{"compound": "orthorhombic CoNi3Si8", "space_group": "Pmmm, No. 47", "system": "ε_biax = -1% in the (001) plane", "method": "DFT (PBE)", "lowest Γ-point phonon frequency excluding acoustic modes (imaginary reported as negative) [cm-1]": 121.1}
{"compound": "rhombohedral Li2ZrMoO6", "space_group": "R3, No. 146", "method": "PET-OMAD-S (machine-learned potential)", "lowest Γ-point phonon frequency excluding acoustic modes (imaginary reported as negative) [cm-1]": 155.7}
{"compound": "orthorhombic CoCu2Sn", "space_group": "Pmmn, No. 59", "method": "PET-OMat-S (machine-learned potential)", "lowest Γ-point phonon frequency excluding acoustic modes (imaginary reported as negative) [cm-1]": 66.64}
{"compound": "monoclinic Fe3CoNi3", "space_group": "Cm, No. 8", "method": "EAM (force field)", "lowest Γ-point phonon frequency excluding acoustic modes (imaginary reported as negative) [cm-1]": 129.3}